First-principles data

formula  system  theory  remark  result
(110) surface of silicon with every outermost atom terminated by a single hydrogen atom  etch step (*Si)(*SiH)2SiCl + Cl2(g) → (*SiH)2SiCl2 + *SiCl (Cl2 breaking the Si-Si back bond), 1.25 nm² cell  r2SCAN+rVV10  -  length of the new Si-Cl bond in the product (shorter of two) 2.08 Å; length of the new Si-Cl bond in the product (longer of two) 2.09 Å
Si0.5Ge0.5(100), with OH on each dimer's Si and H on its Ge, on alternate sides of the row  etch step (*Ge)2(*GeH)Si(OH) + HCl(g) → (*Ge)(*GeH)SiCl(OH) + *GeH (HCl breaking the Si-Ge back bond), at the Si that starts bonded to O at 1.66, Ge at 2.38, Ge at 2.39 and Ge at 2.46 Å, whose 2.39 Å bond breaks, 1.22 nm² cell  r2SCAN+rVV10  one random arrangement of the alloy  length of the new Si-Cl bond in the product 2.07 Å; length of the new Ge-H bond in the product 1.54 Å